Calculated properties

mBJ predicts that alpha-GeTe (R3m) has a calculated minimum direct band gap of 0.797 eV.

PBE gives Hf$_3$NbC$_4$ (Pm-3m) a N(E$_F$) of 0.208 states/eV per atom, an arithmetic mean of the Voigt and Reuss shear moduli of 194.2 GPa, a VRH-averaged elastic modulus E of 463.5 GPa, an elastic modulus C$_{11}$ of 541.3 GPa, an elastic modulus C$_{12}$ of 106.8 GPa and an elastic modulus C$_{44}$ of 180.3 GPa.

PBE gives ScInGaN$_3$ (P3m1) (-1.6% biaxial strain parallel to (10-10)) a strain energy of 6.589 meV/atom and an average in-plane stress (σ$_{xx}$ + σ$_{yy}$)/2 (tensile > 0) of -5.903 GPa.

GFN1-xTB (tight binding) gives Ga$_3$AlAs$_4$ (Pmm2) (-2% biaxial strain parallel to (100)) a volume per atom of 22.8 A^3/atom.

PBE gives a sheet of MoCl$_3$ (remark: not the ground state) a maximum spin magnetic moment on a single atom of 0.772 μB.

PBEsol predicts that InAl$_3$O$_6$ (C2/m) (remark: doubtful) has a directionally averaged hole effective mass (harmonic mean) of 1.347 m0.

PBE gives Ni$_7$Al$_2$Ge$_2$ (P-6m2) a volume per atom of 12.4 A^3/atom.

PBE gives Ga$_2$ScN$_3$ (P6$_3$mc) a low-frequency dielectric constant of 12.3.

PBEsol predicts that MgAuGa (P-62m) has a N(E) within ~0.2 eV of E$_F$ of 0.273 states/eV per atom.

LDA gives CsRbPdBr$_5$Cl (Imm2) (remark: doubtful) an electron effective mass of 0.53 m0.

HSE06 gives ScInAl2N4 (P3m1) (-1.5% biaxial strain in the (11-20) plane) a calculated minimum direct band gap of 2.765 eV.

PBEsol gives YSc$_2$In$_2$N$_5$ (R-3m) (+1% (11-20) biaxial strain, out-of-plane dimension fixed) a calculated minimum direct band gap of 1.705 eV.

PBE predicts that YMn2O4 (No. 15) (remark: not the ground state) has an electron effective mass of 1.17 m0.

PBE predicts that TaNb$_3$S$_8$ (Cmmm) has a calculated energy gap of 0.00 eV.

PBEsol gives hcp Ti (at 16 GPa) a volumetric change of -10.52 %.

PBEsol gives NiO (P4$_2$/mnm) (in the ZnO lattice) an average nearest-neighbour interatomic distance of 1.954 Å and a mean Ni-site bond distance (CN = 4) of 1.975 Å.

LDA predicts that In$_3$P$_2$As (P3m1) (remark: doubtful: the gap is so narrow that the bands may be crossed or inverted) has a calculated energy gap of 0.14 eV.

HSE06 gives a sheet of Cd$_2$ZnCl$_6$ (+1.2% equibiaxial in-plane strain) an ionisation energy of 8.79 eV.

PBEsol predicts that Mg$_3$ZnF$_8$ (Immm) has a D$_{calc}$ of 3.620 g cm⁻³, an average nearest-neighbour interatomic distance of 1.992 Å, an a of 6.570 Å, a b-axis length of 6.586 Å and a unit cell dimension c of 12.31 Å.

MACE-MPA-0 (machine-learned potential) predicts that Ba$_2$PtCdC$_6$ (Fm-3m) has a wavenumber of the lowest-lying optical phonon at the Brillouin zone centre (negative if imaginary) of -215.0 1/cm.

PBEsol gives InBNP (P3m1) (-0.8% biaxial strain parallel to (0001)) an a of 3.313 Å, a unit cell dimension c of 5.691 Å, a D$_{calc}$ of 5.237 g cm⁻³, an average nearest-neighbour interatomic distance of 1.810 Å, a distance from boron to the closest atom in its first coordination shell of 1.533 Å and a first-shell B bond distance (max.) of 1.533 Å.

PBEsol predicts that Zr2AlN (P63/mmc) (+0.8% biaxial strain in the (0001) plane) has a (0001) out-of-plane strain of -0.592 %.

PET-OMat-S (machine-learned potential) gives Fe$_2$PtPdNi$_4$ (Amm2) (uniaxial strain ε = -1.5% along [001]) a strain energy of 1.193 meV/atom and a uniaxial stress (tension positive) of -2.045 GPa.

BLYP predicts that Na$_4$RuPtSb$_4$ (C2/m) (uniaxial strain ε = +2.25% along [010]) has a volume per atom of 28.0 A^3/atom.

PBE predicts that Sn3STe2 (P-3m1) (-2% uniaxial strain along [0001]) has a wavenumber of the lowest-lying optical phonon at the Brillouin zone centre (negative if imaginary) of -66.81 1/cm.

RPBE predicts that Pt$_2$MnGa (Fm-3m) (in the Co$_2$MnGa lattice) has a N(E) within ~0.2 eV of E$_F$ of 0.525 states/eV per atom, a mean Fermi speed of 5.212 10⁵ m/s, a spin polarisation of the electronic states near the Fermi level of -27.66 % and a maximum spin magnetic moment on a single atom of 3.304 μB.

PET-OMAD-S (machine-learned potential) gives Hf$_4$ZrN$_5$ (I4/m) (+0.8% biaxial strain parallel to (001)) a strain energy of 2.883 meV/atom and an average in-plane stress (σ$_{xx}$ + σ$_{yy}$)/2 (tensile > 0) of 4.950 GPa.

PBEsol predicts that WNb$_6$ (Fmmm) (uniaxial strain ε = +2.4% along [100]) has an a of 3.323 Å, a b-axis length of 4.482 Å, a unit cell dimension c of 32.49 Å, a D$_{calc}$ of 10.17 g cm⁻³, an average nearest-neighbour interatomic distance of 2.787 Å and a distance from tungsten to the closest atom in its first coordination shell of 2.784 Å.

PET-OMAD-S (machine-learned potential) gives SnSi2Ge3 (P3m1) (+3% biaxial strain in the (0001) plane) a strain energy of 16.45 meV/atom and an average in-plane stress (σ$_{xx}$ + σ$_{yy}$)/2 (tensile > 0) of 3.600 GPa.

LDA gives a sheet of VSnS$_4$ (-0.75% equibiaxial in-plane strain) (remark: doubtful) a work function φ of 5.98 eV.

PBEsol predicts that Sn$_2$Al (I4/mmm) (uniaxial strain ε = -4.5% along [110]) has a N(E) within ~0.2 eV of E$_F$ of 0.506 states/eV per atom.

LDA (VWN) predicts that CuNi (P-6m2) (on the lattice of PdNi) (remark: doubtful) has a net spin moment of 0.04 μ_B/atom.